* La2Zn2CdGa2 (C2/m): r2SCAN+SOC (remark: doubtful: it includes the strain energy of another functional's geometry) formation energy referenced to the C2/m phases of La2Zn3Ga2 and La2Cd3Ga2 -26.07 meV atom⁻¹